We ran HSE06 on Sr2ZrSnO6 (space group P4/mmm) and found that its E_form is -2.86 eV/atom.
When Be2CdZn2Se5 (beryllium cadmium zinc selenide) (space group I-4m2, tetragonal) is calculated with TASK, the reciprocal of the direction-averaged inverse hole effective mass is 0.441 m0.
When intermetallic Fe3Pt (space group P4/mmm, tetragonal) is calculated with PBEsol, the D(E) averaged from about 0.2 eV below to about 0.2 eV above EF is 0.932 states/eV per atom, the spin polarization near the Fermi level is -62.66 %, the maximum atom-resolved spin moment is 2.788 Bohr magnetons and the element-resolved orbital moment for the most magnetic element is 0.044 Bohr magnetons. Experiment gives Fe3Pt (Cu3Au type, Pm-3m) an ordered moment of 2.7 μB (for Fe, 4.2 K, atomically ordered).
When Rh4Cu2In2BC (space group I4/mmm, tetragonal) is calculated with r2SCAN, the D(E) averaged from about 0.2 eV below to about 0.2 eV above EF is 0.305 states/eV per atom.
When MoCu (space group Pnma) is calculated with optB88-vdW, the theoretical energy gap is 0.00 eV.
When carbon dioxide (space group Cmce, orthorhombic) (under an applied pressure of 2 GPa) is calculated with rVV10, the frequency of the lowest Γ-point optical mode (negative values denote imaginary frequencies) is 74.21 cm⁻¹.
We ran HSEsol on ZrCo2P2 (space group P-3m1) and found that its theoretical energy gap is 0.00 eV.
When Zn2MgWO6 (zinc magnesium tungsten oxide) (space group P21/c, monoclinic) is calculated with HSE06, the photon energy at which the absorption coefficient reaches 10 μm⁻¹ is 4.422 eV, the reflectance at 589 nm is 14.94 %, the n(589 nm) is 2.260, the k (589 nm) is 0.000, the n(193 nm) is 1.522 and the k (193 nm) is 1.205.